| formula | symmetry | case | theory | remark | result | experiment |
|---|---|---|---|---|---|---|
| ZnSr2NSb | P21/m, monoclinic | - | PBEsol0 | - | calculated largest energy gap near the Fermi level 1.641 eV; calculated E_gap (HOMO-LUMO) 1.641 eV | - |
| InGaAl2S6 | C2/c | neutral In vacancy, 40-atom cell, from the pure elements | hybrid DFT (HSE06) | doubtful: it includes the strain energy of another functional's geometry | energy of formation 5.0 eV | - |
| ZnTe | - | phosphorus-for-zinc substitution (P_Zn), 1/16 substitution | HSE12s | doubtful: the cell's symmetry or starting geometry may have kept it from a lower structure | calculated largest energy gap near the Fermi level 0.538 eV | undoped ZnTe (F-43m): band gap = 2.26 eV (298 K) |
| BaPbSr2Hf2S8 | Amm2 | - | hybrid DFT (HSE06) | - | mean nearest-neighbour (NN) distance of lead for a coordination number of 9 3.386 Å | - |